DFT results

| Crystal | Case | Functional | Remark | Result |
|---|---|---|---|---|
| α-cristobalite SiO₂(101) terminated by 4.9 non-geminal single silanol groups per nm² | reaction O-WF5* + H2O → O-WF4(OH)* + HF (co-reactant's ligand exchange; following O-H* + WF6 → O-WF5* + HF; the grafted W is bonded to one O of the surface), 1.63 nm² simulation cell | r2SCAN+rVV10 | - | lower bound on the imaginary frequency of the transition state 28 cm-1 |
| H/Ge(110) at a coverage of one H on every top-layer Ge atom | etch step (*Ge)(*GeH)2GeH + H2O(g) + H2O(g) → (*Ge)(*GeH)2Ge(OH) + H2(g) + H2O(g) (H2O replacing H, with a second H2O as the proton's relay), lateral cell size: 1.36 nm² | r2SCAN+rVV10 | - | lower bound on the imaginary frequency of the transition state 1268 cm-1 |
| Si₀.₅Ge₀.₅(100) with Si–OH and Ge–H on every dimer, alternating between the two sides of the row | etch step (*Ge)(*GeH)(*Si)Si(OH) + HF(g) + HF(g) → (*GeH)(*Si)SiF(OH) + *GeH + HF(g) (HF breaking the Si-Ge back bond, with a second HF as the proton's relay), initial coordination shell of Si: O at 1.66 Å, Si at 2.36 Å, two Ge at 2.39 and 2.47 Å, rupture of the 2.39 Å bond, supercell area 1.22 nm² | r2SCAN+rVV10 | one random arrangement of the alloy | lower bound on the imaginary frequency of the transition state 843 cm-1 |
| Si(110), with one H on each top Si atom | etch step (*Si)(*SiH)SiCl2 + Cl2(g) → (*SiH)SiCl3 + *SiCl (Cl2 breaking the Si-Si back bond; once the site has reacted with 1 HCl), 1.25 nm² cell | r2SCAN+rVV10 | so low a frequency is only rough | lower bound on the imaginary frequency of the transition state 81 cm-1 |
| a-Si₃N₄ surface bearing 4.3 NH₂ groups and 4.3 NH groups per nm² | reaction C2H2N3* + H2 → triazole + H* at a full inhibitor layer of 1,2,4-triazole (bound by triazole + NH2* → C2H2N3* + NH3; 3.4 per nm²), 1.16 nm² periodic slab model | r2SCAN+rVV10 | one patch of a glass that a learned potential made; the slab has a lower form | lower bound on the imaginary frequency of the transition state 133 cm-1; ZPE correction to the transition-state energy, relative to the separated reactants -0.03 eV |
| amorphous Si₂N₂O surface bearing 1.7 NH₂ groups, 3.4 OH groups and 3.4 NH groups per square nanometer | etch step (*NH)2(*O)SiF + HF(g) + H2O(g) → (*NH)2SiF2 + *OH + H2O(g) (HF breaking the Si-O back bond, with H2O as the proton's relay), cleaving the 1.64 Å bond of the Si initially bound to F, O, N and N at 1.59, 1.64, 1.69 and 1.71 Å, respectively, 1.18 nm² slab cell | r2SCAN+rVV10 | one patch of a glass that a learned potential made; one site of one small amorphous model; the surface is metastable, as it has a lower form | lower bound on the imaginary frequency of the transition state 221 cm-1 |
| bare Mo(110) | reaction Cl* + AlMe2* → AlMe2Cl (ligand's removal by a reducing agent's fragment; following AlMe2Cl → AlMe2* + Cl*; the grafted Al is bonded to three Mo of the surface), 1.12 nm² cell | r2SCAN+rVV10 | - | lower bound on the imaginary frequency of the transition state 31 cm-1 |
| clean AlAs (110) facet | reaction P (adatom) + As (top layer) → P (top layer) + As (adatom) (an adatom's exchange into the top layer), 1.36 nm² simulation cell | r2SCAN+rVV10 | - | lower bound on the imaginary frequency of the transition state 94 cm-1 |
| amorphous InGaZnO₄ with a surface OH density of 6.9 nm⁻² | reaction O-H* + SiCl4 → O-SiCl3* + HCl (first ligand exchange), computational cell spanning 1.16 nm^2 | r2SCAN+rVV10 | one patch of a glass that a learned potential made; so low a frequency is only rough | lower bound on the imaginary frequency of the transition state 149 cm-1 |
| bare GaN(10-10) | etch step (*N)2(*NH)GaCl → the surface without it + GaCl(g) (GaCl leaving; once the site has reacted with 1 HCl), 0.99 nm² cell | r2SCAN+rVV10 | it's only for a move to another site; the saddle covers only part of the step; the saddle may be that of another motion; so low a frequency is only rough | lower bound on the imaginary frequency of the transition state 35 cm-1 |
| amorphous WO₃ surface bearing 4.1 OH groups per square nanometer, a model of the native oxide on W metal | reaction O-H* + Ru(EtCp)(NC4H4) → O-Ru(EtCp)* + pyrrole (Ru(EtCp)(NC4H4) = (ethylcyclopentadienyl)(pyrrolyl)ruthenium), 1.46 nm² periodic slab model | r2SCAN+rVV10 | one patch of a glass that a learned potential made | lower bound on the imaginary frequency of the transition state 59 cm-1; ZPE correction to the transition-state energy, relative to the separated reactants 0.08 eV |
| otherwise H-covered 4H-SiC(000-1) | reaction SiH2Cl* + H* → SiH2* + HCl(g) (elimination from an adsorbed fragment; the group's Cl leaves with the other site's H, and its Si atom bonds to that site) at two neighbouring top atoms (C-SiH2Cl and C-H), 0.98 nm² cell | r2SCAN+rVV10 | so low a frequency is only rough | lower bound on the imaginary frequency of the transition state 132 cm-1 |
| clean MgO(100) | etch step SOCl2(g) → Cl (on 1 Mg) + SOCl (on 2 Mg and 1 O) (SOCl2 breaking its S-Cl bond), lateral cell size: 1.41 nm² | r2SCAN+rVV10 | so low a frequency is only rough | lower bound on the imaginary frequency of the transition state 99 cm-1 |
| clean (110) surface of tungsten | reaction C6H6N* + H2 → aniline + H* at a full inhibitor layer of aniline (bound by aniline → C6H6N* + ½ H2; 2.0 per nm²), 1.48 nm² periodic slab model | r2SCAN+rVV10 | the saddle covers only part of the step | lower bound on the imaginary frequency of the transition state 1444 cm-1; ZPE correction to the transition-state energy, relative to the separated reactants 0.02 eV |
| hydroxylated anatase-phase TiO₂(001) at a terminal OH density of 4.7 nm⁻² | etch step *Ti + *OH + HF(g) + H2O(g) → *Ti-F + H2O(g) + H2O(g) (HF turning OH into H2O, with H2O as the proton's relay), in-plane supercell area: 1.28 nm2 | r2SCAN+rVV10 | - | lower bound on the imaginary frequency of the transition state 51 cm-1 |
| clean GaN (101̄0) facet | reaction Mg (adatom) + Ga (top layer) → Mg (top layer) + Ga (adatom) (an adatom's exchange into the top layer), 1.32 nm² simulation cell | r2SCAN+rVV10 | - | lower bound on the imaginary frequency of the transition state 94 cm-1 |